Simulation summary

[DFT (r2SCAN)] NbC [Fm-3m], N trapped at a vacancy of C, N next to 6 Nb: minimum N-Nb distance = 2.32 Å, off-centre distance of nitrogen from the closest ideal carbon site (vacated) = 0.00 Å